Simulation summary

HSE06-D3(BJ)//r2SCAN+rVV10 gives the reaction [C2H5O]* + Mo(PhEt)2 → [C2H5O]Mo(PhEt)* + PhEt (Mo(PhEt)2 = bis(ethylbenzene)molybdenum) at a full inhibitor layer of ethanol (bound by EtOH + OH* → C2H5O* + H2O; 5.4 per nm²) on amorphous Al2O3 with 7.2 OH per nm² (1.11 nm² cell) (remark: not checked against measurements; one patch of a glass that a learned potential made; the separated products may be too high; the slab has a lower form) a reaction energy (from the separated reactants to the separated products) of 2.11 eV.

RPBE//r2SCAN+rVV10 gives the reaction SiH3(NiPr2) → SiH3* + NiPr2* (SiH3(NiPr2) = (diisopropylamino)silane) on bare W(110) (1.13 nm² cell) (remark: not checked against measurements) a reaction energy (from the separated reactants to the adsorbed products, with the surface annealed) of -1.00 eV.

r2SCAN+rVV10 gives the reaction Ru(tmm)(CO)3 → C7H5O3Ru* + H* (by C-H scission; Ru(tmm)(CO)3 = tricarbonyl(trimethylenemethane)ruthenium) at a full inhibitor layer of pivalic acid (bound by tBuCOOH → C5H9O2* + ½ H2; 3.8 per nm²), less one molecule per cell, on clean Ru(0001) surface (in-plane cell area 1.57 nm²) (remark: not checked against measurements; the inhibitors move aside, over an unknown barrier) a reaction energy (from the separated reactants to the adsorbed products) of -1.03 eV.

rev-vdW-DF2 predicts that *SiHF → *SiF + *H over Mo(111) (remark: not checked against measurements) has a reaction energy (each species adsorbed separately) of -0.28 eV.

optB88-vdW//rev-vdW-DF2 predicts that cyclo[CH2CH2CH2CH2CH2]* → cyclo[CH2CH2CH2CH2CH]* + H* on Rh(211) (remark: not checked against measurements) has a reaction energy (each species adsorbed separately) of -0.25 eV.

r2SCAN+rVV10//rev-vdW-DF2 gives the reaction chd* → cyclo[CH2CHCHCHCHCH]* + H* on Co(0001) (chd: 1,3-cyclohexadiene) (remark: not checked against measurements) a reaction energy (each species adsorbed separately) of -0.55 eV.

RPBE//rev-vdW-DF2 gives the reaction SiH3Cl* → SiH3* + Cl* on Co/Si-terminated CoSi2(110) (remark: not checked against measurements) a reaction energy (each species adsorbed separately) of -0.76 eV.

RPBE//r2SCAN+rVV10 predicts that the reaction Zr(NMe2)4 → Zr(NMe2)3* + NMe2* (Zr(NMe2)4 = tetrakis(dimethylamido)zirconium) on bare TiN(100) (1.16 nm² cell) (remark: not checked against measurements) has a reaction energy (from the separated reactants to the adsorbed products) of 1.13 eV.

rev-vdW-DF2 gives the surface reaction SiH2F(a) → SiH2(a) + F(a) on the Si termination of hexagonal MoSi2(10-11) (remark: not checked against measurements; the surface itself rearranges; a pose with a barely broken bond is lower) a reaction energy (each species adsorbed separately) of -0.18 eV.

rev-vdW-DF2//r2SCAN+rVV10 gives the reaction [C2H3O2]* + HfCp(NMe2)3 → NMe2* + [C2H3O2]Hf(C5H5)(NMe2)2 (HfCp(NMe2)3 = (cyclopentadienyl)tris(dimethylamido)hafnium) at a full inhibitor layer of acetic acid (bound by AcOH + OH* → C2H3O2* + H2O; 3.4 per nm²), less one molecule per cell, on amorphous SiO2 with 4.1 OH/nm² (in-plane cell area 1.45 nm²) (remark: not checked against measurements; one patch of a glass that a learned potential made; the slab has a lower form) a reaction energy (from the separated reactants to the adsorbed products) of -0.82 eV.

r2SCAN+rVV10//rev-vdW-DF2 predicts that the reaction ScHBr2* → ScBr2* + H* on Al/Sc-terminated Al3Sc(111) (remark: this method puts whole depositions too far uphill) has a reaction energy (each species adsorbed separately) of -0.13 eV.

RPBE//rev-vdW-DF2 gives loss of one H atom from adsorbed SiH3Cl to the surface, forming SiH2Cl* and H*, on Si-terminated NiSi2(111) (remark: not checked against measurements) a reaction energy (each species adsorbed separately) of -0.64 eV.

rev-vdW-DF2 gives the elementary step BBB* → B2* + B* at the Al/Co-terminated (110) surface of CoAl (remark: not checked against measurements; the surface itself rearranges) a reaction energy (each species adsorbed separately) of 0.59 eV.

optB88-vdW//rev-vdW-DF2 predicts that the surface reaction CH3CCHCCH3(a) → CH3CCHCCH2(a) + H(a) on the Al termination of θ-CuAl2(001) in the presence of preadsorbed O (10.9 atoms per nm²) (slab cell with a surface area of 1.46 nm²) (remark: not checked against measurements; the surface itself rearranges; the layer rearranges into a higher form than its reference, and a lower one may exist; the layer has a lower arrangement that the search missed; may include a further rebuilding of the surface) has a reaction energy (each species adsorbed separately) of -0.61 eV.

optB88-vdW//rev-vdW-DF2 gives loss of one I atom from adsorbed SiF2I2 to the surface, forming SiF2I* and I*, on Si-terminated NbSi2(10-12) (remark: not checked against measurements) a reaction energy (each species adsorbed separately) of -1.51 eV.

RPBE//rev-vdW-DF2 predicts that the reaction Ta((CH3)3CN)(N(CH3)2)(NH2)* + H* → Ta((CH3)3CN)(NH2)* + HN(CH3)2* on N-terminated ε-TaN(10-11) (remark: this method puts whole depositions too far uphill) has a reaction energy (each species adsorbed separately) of 0.58 eV.